{"compound": "hydroxylated α-cristobalite SiO2(101) (4.9 OH/nm², single silanols)", "system": "etch step (*O)3SnF + H2O(g) → (*O)2SnF(OH)···*OH (H2O adding across the Sn-O back bond; Sn in place of the reacting Si atom), 1.63 nm² surface cell", "method": "HSE06-D3(BJ)//r2SCAN+rVV10", "remark": "r2SCAN+rVV10 missed its lab check on barriers", "activation barrier (from the adsorbed state) [eV]": 0.69, "transition-state energy (relative to the separated reactants) [eV]": -0.18, "reverse barrier [eV]": 0.38}
{"compound": "bare Cu(100)", "system": "reaction MoF6 → MoF5* + F*, 1.01 nm² cell", "method": "rev-vdW-DF2//r2SCAN+rVV10", "remark": "r2SCAN+rVV10 missed its lab check on barriers", "activation barrier (from the adsorbed state) [eV]": 1.12, "transition-state energy (relative to the separated reactants) [eV]": -0.01}
{"compound": "otherwise H-terminated 4H-SiC(0001) with bilayer steps", "system": "reaction B(CH3)3(g) → B(CH3)2* + CH3* (dissociative adsorption; B(CH3)2 goes to the C atom and CH3 to the Si atom) at an atom of a step's edge and a top atom bonded to it (bare C and bare Si), 2.62 nm² surface cell", "method": "HSE06-D3(BJ)//r2SCAN+rVV10", "remark": "r2SCAN+rVV10 missed its lab check on barriers", "activation barrier (from the adsorbed state) [eV]": 0.04, "transition-state energy (relative to the separated reactants) [eV]": -0.53, "reverse barrier [eV]": 2.12, "overall barrier (largest rise from any state to a later one) [eV]": 0.04}
{"compound": "F-terminated amorphous HfO2 (6.7 F nm⁻²)", "system": "reaction SiMe3(NMe2) → SiMe3* + NMe2* (SiMe3(NMe2) = (dimethylamino)trimethylsilane), 1.19 nm² supercell", "method": "HSE06-D3(BJ)//r2SCAN+rVV10", "remark": "r2SCAN+rVV10 missed its lab check on barriers; a lower path may exist; one patch of a glass that a learned potential made; the slab has a lower form", "activation barrier (from the adsorbed state) [eV]": 1.51, "transition-state energy (relative to the separated reactants) [eV]": -0.16}
{"compound": "clean Mo(110) surface", "system": "reaction RuCp2 → C10H9Ru* + H* (by C-H scission; RuCp2 = bis(cyclopentadienyl)ruthenium), 1.12 nm² supercell", "method": "RPBE//r2SCAN+rVV10", "remark": "r2SCAN+rVV10 missed its lab check on barriers; crowded by its periodic images; the adsorbed molecule has a nearly broken bond", "activation barrier (from the adsorbed state) [eV]": 0.64}
{"compound": "clean W(110) surface", "system": "reaction C6H13S* + H2O → HexSH + OH* at a full inhibitor layer of hexanethiol (bound by HexSH → C6H13S* + ½ H2; 6.1 per nm²), 1.48 nm² supercell", "method": "optB88-vdW//r2SCAN+rVV10", "remark": "r2SCAN+rVV10 missed its lab check on layers' densities and losses; a higher saddle may lie on the way; an unconfirmed saddle; includes a rearrangement of the surface; the reference surface relaxed to a lower form; the saddle may be that of another motion", "activation barrier (from the adsorbed state) [eV]": 0.82}
{"compound": "strained Si0.75Ge0.25(001)-(2×1):H, lattice-matched in plane to Si (strain −1.0%)", "system": "reaction GeH4(g) + H* → GeH3* + H2(g) (exchange with a surface group; the molecule's Ge atom gives one of its own H atoms to the leaving group, and takes the surface's) at a surface Si atom, 2.36 nm² surface cell", "method": "rev-vdW-DF2//r2SCAN+rVV10", "remark": "not checked against measurements; a higher saddle may lie on the way; one random arrangement of the alloy; other bonds change too", "activation barrier (from the adsorbed state) [eV]": 1.94, "transition-state energy (relative to the separated reactants) [eV]": 1.75, "reverse barrier (from the adsorbed products) [eV]": 2.14, "overall barrier (largest rise from any state to a later one, desorption included) [eV]": 1.94}
{"compound": "Si(110) surface with its remaining dangling bonds terminated by H", "system": "reaction SiH3CH3(g) → SiH3* + CH3* (dissociative adsorption) at two bonded surface atoms (bare Si and bare Si), 1.25 nm² surface cell", "method": "HSE06-D3(BJ)//r2SCAN+rVV10 with a ωB97M-V cluster correction", "remark": "r2SCAN+rVV10 missed its lab check on barriers", "activation barrier (from the adsorbed state) [eV]": 1.40, "transition-state energy (relative to the separated reactants) [eV]": 0.83, "reverse barrier [eV]": 3.20, "overall barrier (largest rise from any state to a later one) [eV]": 1.40}
{"compound": "otherwise hydrogen-covered germanium (001)-(2×1) surface", "system": "reaction Si2H6(g) → SiH3* + SiH3* (dissociative adsorption; SiH3 goes to the Ge atom and SiH3 to the Sn atom) at the two atoms of one dimer (bare Ge and bare Sn), 2.56 nm² surface cell", "method": "RPBE//r2SCAN+rVV10", "remark": "r2SCAN+rVV10 missed its lab check on barriers", "activation barrier (from the adsorbed state) [eV]": 0.62, "transition-state energy (relative to the separated reactants) [eV]": 0.83, "reverse barrier [eV]": 1.75, "overall barrier (largest rise from any state to a later one) [eV]": 0.83}
{"compound": "clean Pt(111) surface", "system": "reaction EtOH → C2H5O* + H* (by C-H scission; EtOH = ethanol), 1.07 nm² supercell", "method": "RPBE//r2SCAN+rVV10", "remark": "r2SCAN+rVV10 missed its lab check on barriers; its electronic state is in doubt", "activation barrier (from the adsorbed state) [eV]": 0.61, "transition-state energy (relative to the separated reactants) [eV]": 0.78}
{"compound": "Si0.5Ge0.5(100) (2×1) reconstruction with one F on each atom of the dimers", "system": "etch step F2(g) → F (on a further Si and a further Ge) + F (on its neighbour Ge), with the surface's Si-Ge parted (the first reaction of F2 near the Ge-Ge back bond of (*Ge)2(*SiF)GeF), 1.22 nm² surface cell", "method": "rev-vdW-DF2//r2SCAN+rVV10", "remark": "r2SCAN+rVV10 missed its lab check on barriers; another bond may react more easily; one random arrangement of the alloy", "activation barrier (from the adsorbed state) [eV]": 0.02, "transition-state energy (relative to the separated reactants) [eV]": -0.17, "reverse barrier [eV]": 4.69, "overall barrier (largest rise from any state to a later one) [eV]": 0.02}
{"compound": "amorphous Si52N56H16 (a model of Si-rich SiN:H at 13 at.% H concentration)", "system": "reaction Si-N + H2O → Si-OH + H-N of one molecule with one Si-N bond, at one 1.81 Å bond picked for a low product, with the attacked Si bonded to 1 H, 2 N and 1 Si, and the leaving N to 3 Si at angles of 107° and 133° to the bond", "method": "r2SCAN on r2SCAN+rVV10 geometries", "remark": "barely checked against measurements; the glass is a bond-switching model; probably about 0.2 eV too low, to judge by coupled cluster on molecules", "activation barrier (from the molecule's lowest state beside the bond) [eV]": 1.01}
{"compound": "(0001) surface of β-Si3N4 terminated by NH2 (6.0 nm⁻²) and NH (6.0 nm⁻²)", "system": "etch step (*N)2(*NH)Si(SH) + H2O(g) → (*N)2(*NH)Si(OH) + H2S(g) (H2O replacing SH), 1.50 nm² surface cell", "method": "HSE06-D3(BJ)//r2SCAN+rVV10", "remark": "r2SCAN+rVV10 missed its lab check on barriers; a higher saddle may lie on the way", "activation barrier (from the adsorbed state) [eV]": 1.89, "transition-state energy (relative to the separated reactants) [eV]": 1.50, "reverse barrier (from the adsorbed products) [eV]": 2.39}
{"compound": "amorphous-phase HfF4", "system": "ligand transfer F* + BCl3 → Cl* + BFCl2, which hands Cl to a top Hf atom (originally bonded to 6 F), 1.39 nm² surface cell", "method": "HSE06-D3(BJ)//r2SCAN+rVV10", "remark": "r2SCAN+rVV10 missed its lab check on barriers; a ligand has nearly transferred in the adsorbed state; a lower path may exist; much of the barrier may be the way back from a partly reacted state; one site of one small amorphous model", "activation barrier (from the adsorbed state) [eV]": 0.15}
{"compound": "Ru(0001) with 6.0 Cl per nm² on its terrace", "system": "etch step *RuCl + *Cl → RuCl2(g) (the Ru is an adatom, and takes Cl from the terrace), 1.01 nm² cell", "method": "rev-vdW-DF2//r2SCAN+rVV10", "remark": "not checked against measurements; its electronic state is in doubt", "activation barrier [eV]": 0.18, "reverse barrier (from the adsorbed products) [eV]": 0.09}
{"compound": "H-passivated Si(001)-(2×1)", "system": "reaction H* + H* → H2(g) (recombinative desorption) at neighbouring atoms of two dimers in one row (Si-H and Sn-H), 2.36 nm² surface cell", "method": "HSE06-D3(BJ)//r2SCAN+rVV10 with a ωB97M-V cluster correction", "remark": "r2SCAN+rVV10 missed its lab check on barriers", "activation barrier [eV]": 2.08, "reverse barrier (from the adsorbed products) [eV]": 0.28, "overall barrier (largest rise from any state to a later one, desorption included) [eV]": 2.08}